| crystal | space group | functional | remark | result |
|---|---|---|---|---|
| Zr4CuP | P4/mcc | r2SCAN | - | interband part of Im ε(ω) at a photon energy of 3 eV 12; interband part of Im ε(ω) at a photon energy of 5 eV 8.1 |
| tetragonal EuCo2P2 | I4/mmm | r2SCAN | - | interband part of Im ε(ω) at a photon energy of 0.5 eV 44; interband part of Im ε(ω) at a photon energy of 0.75 eV 35; interband part of Im ε(ω) at a photon energy of 1 eV 26; interband part of Im ε(ω) at a photon energy of 1.25 eV 24; interband part of Im ε(ω) at a photon energy of 1.5 eV 17; interband part of Im ε(ω) at a photon energy of 2 eV 12 |
| tetragonal Ti4CrPd3 | P4/mmm | r2SCAN | - | interband part of Im ε(ω) at a photon energy of 0.5 eV 105; interband part of Im ε(ω) at a photon energy of 0.75 eV 70; interband part of Im ε(ω) at a photon energy of 1 eV 39; interband part of Im ε(ω) at a photon energy of 1.25 eV 31; interband part of Im ε(ω) at a photon energy of 1.5 eV 24; interband part of Im ε(ω) at a photon energy of 2 eV 18 |
| Co4Ni7Pt | P-1 | r2SCAN | - | elastic modulus c44 99.2 GPa; elastic modulus c55 79.2 GPa; elastic modulus c66 128 GPa; elastic modulus c14 0.6 GPa; elastic modulus c15 -35.6 GPa; elastic modulus c16 0.0 GPa |
| tetragonal Mg2Ir5AlP2 | P4/mbm | r2SCAN | - | main component Vzz of the EFG tensor at Mg 0.84 ×10²¹ V/m²; EFG asymmetry parameter η at the Mg site 0.50; absolute value of eQV_zz/h at the magnesium nucleus 4.05 MHz; position of the highest-frequency peak in the magnesium NQR spectrum 1.16 MHz; main component Vzz of the EFG tensor at Al 0.00 ×10²¹ V/m²; main component Vzz of the EFG tensor at P -2.51 ×10²¹ V/m² |
| tetragonal LiScTl2 | P4/mmm | r2SCAN | - | N_3d(EF) of Sc in states/(eV·Sc atom) 0.93; N_6s(EF) of Tl in states/(eV·Tl atom) 0.041; N_6p(EF) of Tl in states/(eV·Tl atom) 0.36 |
| cubic ScMgNi2 | Fm-3m | r2SCAN | - | CIELAB lightness 71; a* (CIELAB colour) 11; b* -4; CIELAB chroma C* 12 |
| triclinic C15H12BrFN2O4 | P1 | r2SCAN+rVV10 | - | density of states effective mass for electrons 8.9 m0; NC (300 K) 6.6e+20 per cm³; energy separation between the two lowest conduction bands 0.16 eV; effective mass of holes 19 m0; hole density-of-states effective mass 14 m0; NV (300 K) 1.4e+21 per cm³ |
| tetragonal CaCoIrP2 | I-4m2 | r2SCAN | metallic, and in good metals electrons carry most of the heat | Pugh's ratio B/G 1.51; longitudinal sound velocity vL 5.37 km s⁻¹; transverse sound velocity 3.19 km s⁻¹; Debye velocity 3.53 km s⁻¹; θD 424 K; amorphous limit of the lattice thermal conductivity 1.1 W/(m K) |
| trigonal Ti5Co7 | P-3m1 | r2SCAN | - | elastic modulus c11 255 GPa; elastic modulus c12 135 GPa; elastic modulus c13 107 GPa; elastic modulus c33 261 GPa; elastic modulus c44 36.6 GPa; elastic modulus c14 15.1 GPa |
| Lu6IrBr10 | P-1 | r2SCAN+rVV10 | - | nearest-neighbour bond length d(Lu–Ir) 2.58 Å; nearest-neighbour bond length d(Lu–Br) 2.74 Å |
| orthorhombic Pu2O(PO4)2 | Cmce | r2SCAN shifted to the HSE06 gap | - | photon energy at which the direct absorption coefficient reaches 1 μm⁻¹ 3.10 eV; calculated onset–gap separation (E_onset − E_gap) 0.01 eV; photon energy at which the direct absorption coefficient reaches 10 μm⁻¹ 3.17 eV; α at 589 nm (direct transitions only) 0.00 per μm; ideal solar cell efficiency η (thickness L = 0.5 μm, direct absorption) 3.5 % |